Simulation summary

Crystal & Symmetry & System & Method & Remark & Result \\
\hline
neutral Sr atom interacting with a neutral Sn atom in vacuum & - & lowest electronic state found, relative to the separate atoms & scalar-relativistic Hartree-Fock & not checked against measurements & interaction energy (0.7 Å apart) 970.0 eV; interaction energy (0.8 Å apart) 587.4 eV; interaction energy (0.9 Å apart) 364.7 eV; interaction energy (1 Å apart) 236.3 eV; interaction energy (1.1 Å apart) 158.9 eV; interaction energy (1.2 Å apart) 109.7 eV \\
NH$_3$* ⟶ NH$_2$* + H* at the Si-terminated (011) facet of PtSi (lattice constants b < a < c) & - & - & RPBE//rev-vdW-DF2 & not checked against measurements & reaction energy (each species adsorbed separately) -0.65 eV \\
bare rutile SnO2(110) & - & ordered monolayer of the thiol C18H38S (R-SH → RS* + H*, R = octadecyl, H* on a surface anion), 4.66 molecules per nm², 2 per cell & rev-vdW-DF2 & this kind of calculation missed its lab check; sensitive to the slab's thickness; the slab's gap closes, so charge may pass between its sides & monolayer thickness (from the uncoated surface's top atom to the molecules', not counting H) 19.4 Å \\
reaction Ir(Me-amd)(CO)2(g) + SiH2Cl2(g) → IrSi(s) + 1/2 CH3CHNCH3(g) + 1/2 CH3NCCH2(g) + CH2NH(g) + 2 CO(g) + 2 HCl(g) & - & Me-amd: N,N'-dimethylacetamidinate & RPBE//rev-vdW-DF2 & this method missed its lab check, putting depositions too far uphill & electronic reaction energy 2.89 eV; reaction free energy with each gas at 1 bar (200 °C) -0.08 eV; reaction free energy with each gas at 1 bar (300 °C) -0.64 eV; reaction free energy with each gas at 1 bar (400 °C) -1.19 eV \\
argutite (GeO$_2$) & - & germanium–oxygen divacancy, charge -1, spin 1/2, about Cs symmetry & DD-PBE0 on HSE06 geometries & - & net spin on all the Ge atoms -0.02 electrons; net spin on all the O atoms 1.02 electrons \\
low-density amorphous InGaZnO$_4$ (4.75 g/cm³) & - & O atom (bonded to 2 In and 1 Ga; 3.25 Å from the defect) at an O vacancy (charge 0; the missing O was bonded to 1 In and 2 Zn; nearest metals In at 2.0 Å, Zn at 2.2 Å, Zn at 2.6 Å, Ga at 3.1 Å and Ga at 3.3 Å) & r2SCAN & not checked against measurements; a learned potential made the glass; includes a lasting rearrangement of the glass; with the core hole its sign may differ & initial-state O 1s binding-energy shift (relative to its element's mean in the defect-free film) -0.46 eV; initial-state O 1s binding-energy shift (relative to the same atom without the defect) 0.04 eV \\
clean Ge(001)-2×1 & - & band of the Ge-H stretch of GeH bonded to three Ge (one mode per cell) at the reacting site after the step Si2H6(g) → Si2H5* + H* (at neighbouring atoms of two dimers in one row (bare Ge and bare Ge)), 2.6 nm² cell & r2SCAN+rVV10 & the product may have lower forms & mean length of the stretching bonds 1.548 Å; Cartesian force constant between the bond's two atoms (along the bond) 14.5 eV/Å² \\
β-ZrF$_4$(100) slab & - & reaction Zr(CH3)* + 3 F* → Zr vacancy + ZrF3(CH3)(g) at a top Zr atom (originally bonded to 6 F), 1.54 nm² cell & r2SCAN+rVV10 & not checked against measurements & desorption energy of the etch product 3.42 eV \\
a-TiO$_2$ slab with 4.1 surface OH per nm² & - & reaction O-H* + MoCp2H2 → O-MoH2(C5H5)* + CpH (MoCp2H2 = bis(cyclopentadienyl)dihydridomolybdenum), 1.46 nm² cell, gas at 10 Pa & transition-state theory on HSE06-D3(BJ)//r2SCAN+rVV10 & r2SCAN+rVV10 missed its lab check on sticking probabilities; a lower path may exist; one patch of a glass that a learned potential made; with estimated vibrations & log10 of the net rate per site in s⁻¹, ignoring competing reactions (150 °C) -7.8; log10 of the net rate per site in s⁻¹, ignoring competing reactions (250 °C) -3.7; log10 of the net rate per site in s⁻¹, ignoring competing reactions (350 °C) -2.4; log10 of the net rate per site in s⁻¹, ignoring competing reactions (450 °C) -2.2 \\
Si-O bond breaking by HF(aq) in SiO$_2$ modeled as a Si(OH)$_3$-OSiH$_3$ cluster & - & 1 further explicit water, etchant at 1 mol/L, associative path & DLPNO-CCSD(T)/CBS//B3LYP-D4 plus ωB97M-V/SMD solvation & this method missed its lab check; the change with temperature is unreliable & log10 of the Eyring rate per bond in s⁻¹ (80 °C, 1 mol/L of etchant) -0.7 \\
α-cristobalite SiO2(101) with 4.9 single silanols per nm² & - & reaction O-AlMe2* + O → O-AlMe(CH2)* + OH (hydrogen abstraction by a radical; following O-H* + AlMe3 → O-AlMe2* + CH4; the grafted Al is bonded to one O and one OH of the surface), 1.63 nm² cell & r2SCAN+rVV10 & - & Bader charge of the reacting C atom at the transition state -0.67 e; Bader charge of the reacting H atom at the transition state 0.12 e; Bader charge of the reacting O atom at the transition state -0.30 e \\
alpha-Al$_2$O$_3$ & #167 & gallium on the aluminum site next to an oxygen vacancy defect, charge +2 & r2SCAN & such values missed their lab check, which had only other elements & initial-state Al 2p binding-energy shift from the perfect crystal (one atom 2.3 Å from the defect's centre) 0.96 eV; initial-state Al 2p binding-energy shift from the perfect crystal (one atom 2.5 Å from the defect's centre) 1.05 eV; initial-state Al 2p binding-energy shift from the perfect crystal (one atom 3.0 Å from the defect's centre) 1.04 eV; initial-state Al 2p binding-energy shift from the perfect crystal (one atom 3.4 Å from the defect's centre) 0.82 eV \\
wurtzite ZnO & #186 & nitrogen on the oxygen site next to a zinc vacancy defect, charge -2, spin 1/2, about Cs symmetry, nucleus: Zn with 1 N at 1.91 Å and 3 O at 1.96 to 2.03 Å, 1.91 Å from the atom with the most spin & DD-PBE0 on HSE06 geometries & the isotropic part lacks core polarization & isotropic ⁶⁷Zn hyperfine coupling a -30.7 MHz; axial ⁶⁷Zn hyperfine coupling b (A∥ = a + 2b) 2.80 MHz \\
Ru(0001)–amorphous SiO$_2$–Ru(0001) junction with O added at an areal density of 1.1 nm⁻² & - & O atom (bonded to 2 Si at 1.66 to 1.67 Å and 1 Ru at 2.44 Å; 2.5 Å into the amorphous SiO2 from the electrode's outer plane) in a stack & LAK ΔSCF on r2SCAN geometries & atoms' shifts narrowly missed their lab check; one small model of the interface; the shift's zero is unsure by a few tenths of an eV & core-level O 1s binding-energy shift (relative to the mean line 3 to 5.5 Å from the metal in the amorphous SiO2) -0.09 eV \\
gaseous ZnO⁻ & - & doublet, anion of: zinc monoxide & ωB97X-D3(BJ) & - & Hirshfeld charge on the Zn atom -0.27 e; Hirshfeld charge on the O atom -0.73 e; Hirshfeld spin population on the Zn atom 0.63; Hirshfeld spin population on the O atom 0.37 \\
4H-SiC (P63mc) with P on 0.781% of the Si sites (3.8×10²⁰ cm⁻³) & - & periodic array of neutral dopants, site beside 4 C (quasi-cubic), at the undoped r2SCAN lattice, site symmetry 3m, no spin-orbit coupling & TASK on r2SCAN geometries & not checked against measurements; another form is close in energy, and other methods may prefer it & Fermi level above the conduction band edge 0.242 eV \\
clean (0001) surface of ruthenium & - & Br atom (bonded to Ti, and to Ru of the surface; one of 2 alike) of intact adsorbed TiBr4, coverage 0.99 per nm² & r2SCAN+rVV10 & partly dissociated, with a bond stretched by over 18% & bond length Br-Ti 2.53 Å; bond length Br-Ru (to the surface) 2.63 Å; height above the adsorbate-free surface's top heavy atom 2.7 Å \\
non-crystalline In–Ga–Zn oxide with [In]:[Ga]:[Zn] = 1:3:6 & - & Zn atom (neighbours O at 1.91, 1.96, 1.98 and 2.01 Å; nearest metal Zn at 2.86 Å; 3.26 Å from the defect) at interstitial H (charge 0; as H on metal; nearest metals Ga at 1.8 Å, Ga at 2.5 Å, Zn at 2.7 Å, Zn at 3.1 Å and Zn at 3.3 Å) & HSE06 on r2SCAN geometries & a learned potential made the glass; this form is never the stable one in HSE06 & net s spin on the atom (in its PAW sphere) -0.002 electrons; net p spin on the atom (in its PAW sphere) -0.001 electrons; net d spin on the atom (in its PAW sphere) 0.003 electrons \\
zinc-blende SiGe & F-43m & P on Ge's site next to a vacancy of Si, an ordered alloy, charge -2, spin 1/2, about Cs symmetry, nucleus: Si with 4 Ge at 2.40 to 2.41 Å, 6.22 Å from the atom with the most spin, mean of 2 alike & HSE06 & the isotropic part lacks core polarization & principal ²⁹Si hyperfine value (smallest in size) -6.52 MHz; principal ²⁹Si hyperfine value (middle in size) -6.83 MHz; principal ²⁹Si hyperfine value (largest in size) -9.60 MHz \\
non-crystalline In–Ga–Zn oxide with [In]:[Ga]:[Zn] = 1:2:1 & - & In atom (with a share of the trapped electrons; neighbours O at 2.09, 2.12 and 2.21 Å; nearest metal Ga at 2.56 Å; 6.19 Å from the defect) at interstitial H (charge -1; as a hydroxyl; nearest metals Zn at 2.3 Å, Ga at 2.4 Å, Zn at 2.9 Å, In at 2.9 Å and Ga at 3.0 Å) & HSE06 ΔSCF on r2SCAN geometries & not checked against measurements; a learned potential made the glass; metals trap two of the electrons, and in HSE06 such forms are almost never as stable as charge +1; includes a lasting rearrangement of the glass; without the cell's charged background, about 0.2 eV higher per unit of positive charge & core-level In 3d binding-energy shift (relative to its element's mean in the defect-free film) -0.14 eV \\
slab model of the monoclinic ZrO$_2$ (001) surface (P21/c, free-standing, 6 cation layers) & - & with 2 HF taken up on each face per 27 Å² cell & one-shot HSE06 on r2SCAN+rVV10 orbitals and geometries & not checked against measurements & surface energy (mean of both faces, relative to the crystal and free HF at 0 K) -0.65 J/m²; energy relative to the bulk monoclinic (P21/c) phase and free HF at 0 K -181.6 meV per cation; energy change from the bare film (per HF taken up, negative if favorable) -1.781 eV \\
InTaS$_2$ & #194 & r2SCAN structure & r2SCAN + Boltzmann transport with a constant relaxation time & this method missed its lab check on Hall coefficients for a constant mean free path; without dispersion, so weakly bound layers or chains may lie too far apart; so anisotropic that a polycrystal's value can lie far from the mean & ordinary weak-field Hall coefficient at 295 K (negative if electron-like) (field along a) 1.07 ×10⁻¹⁰ m³/C; ordinary weak-field Hall coefficient at 295 K (negative if electron-like) (field along c) -2.08 ×10⁻¹⁰ m³/C; ordinary weak-field Hall coefficient at 295 K (negative if electron-like) (averaged over directions) 0.019 ×10⁻¹⁰ m³/C \\
zinc-blende AlAs & F-43m & Ga on Al's site & r2SCAN & - & Bader charge of the Ga atom (defect charge 0) 0.79 e \\
unimolecular decomposition of SiClBrI(g) to SiClI(g) and Br(g) & - & - & r2SCAN-D4//ωB97X-D3(BJ) & not checked against measurements & bond dissociation energy at 0 K 2.52 eV \\
gas-phase reaction RhHF2 → RhF + HF & - & - & ωB97M(2)//PBE0-D3(BJ) & not checked against measurements & activation enthalpy at 298 K (one step) 80.4 kJ/mol \\
Si(110), with one H on each top Si atom, after replacing 2.4 H per nm² by Cl & - & removal of one surface atom as SiCl(g), 1.25 nm² cell & rev-vdW-DF2//r2SCAN+rVV10 & not checked against measurements; an upper bound & removal energy (at the easiest site found, with any ligands taken from the surface) 5.22 eV \\
aqueous oxidation of the Si-Sb bond of SiH2(OH)-SbH2 (a cluster model of antimony-doped silicon) by H2O2 & - & 3 further explicit waters, etchant at 1 mol/L, multistep oxidation & ωB97M-V/SMD//B3LYP-D4 & this method missed its lab check; the change with temperature is unreliable & Gibbs energy barrier at 80 °C (largest rise from the reactants or any minimum reached first) 96.0 kJ/mol; log10 of the Eyring rate per bond in s⁻¹ (80 °C, 1 mol/L of etchant) -1.3 \\
adsorbate-free Ir(111) & - & reaction BCl3 → BCl2* + Cl* (dissociative adsorption), 1.02 nm² cell & transition-state theory on rev-vdW-DF2//r2SCAN+rVV10 & r2SCAN+rVV10 missed its lab check on barriers & log10 of the rate constant of crossing the barrier in s⁻¹ (from the adsorbed state, 100 °C) 11.7; log10 of the rate constant of crossing the barrier in s⁻¹ (from the adsorbed state, 200 °C) 12.0 \\
P21/c monoclinic phase of ZrO$_2$ with Sc dopants on 6.25% of cation sites and Mo co-dopants on 3.12% & - & stress-free, one quasi-random Zr29Sc2MoO64 cell & HSE06 & not checked against measurements & mean optical permittivity 4.57 \\
non-crystalline Ga$_2$O$_3$ & - & Ga atom (bonded to 4 O; 2.75 Å from the defect) at interstitial H (charge -1; as H on metal; nearest metals Ga at 1.6 Å, Ga at 2.3 Å, Ga at 2.6 Å, Ga at 2.7 Å and Ga at 3.1 Å) & LAK on r2SCAN geometries & such values missed their lab check; a learned potential made the glass; usually not the lowest form at this charge; includes a lasting rearrangement of the glass & quadrupole coupling C_Q of ⁷¹Ga 13.4 MHz \\
the gas-phase dissociative ionization e⁻ + SeHPh → SePh + H⁺ + 2 e⁻ & - & - & PBE0-D3(BJ)//ωB97X-D3(BJ) & not checked against measurements & thermochemical threshold energy at 0 K 16.59 eV \\
molecule of O$_2$ occupying an interstice in an amorphous oxide of In and Ga in the atomic ratio 1:5 & - & at a site beside a void where it rests at charge 0 as a triplet O2 molecule, with O bonded to no metal, and O bonded to no metal & HSE06 (relaxed in HSE06) & a learned potential made the glass; not checked against measurements, and a related check on crystals missed; one site in one model; includes a lasting rearrangement of the glass & transition level below conduction band (0/-2) 0.92 eV; transition level below conduction band (-1/-2) 0.75 eV \\